{"compound": "reaction Ni(tmeda)Cl* + AlH(CH3)2Cl* → Ni(tmeda)(CH3)Cl* + AlH(CH3)Cl* on Al/Ni-terminated NiAl(110)", "system": "tmeda: tetramethylethylenediamine", "method": "harmonic transition-state theory on r2SCAN+rVV10//rev-vdW-DF2", "remark": "the same calculation in rev-vdW-DF2 missed its lab check on barriers; only an estimate, as no saddle converged; further bonds break past the saddle", "log10 of the forward rate constant in s⁻¹ (200 °C, per site at unit coverages)": 0.8, "log10 of the forward rate constant in s⁻¹ (300 °C, per site at unit coverages)": 2.9, "log10 of the forward rate constant in s⁻¹ (400 °C, per site at unit coverages)": 4.4}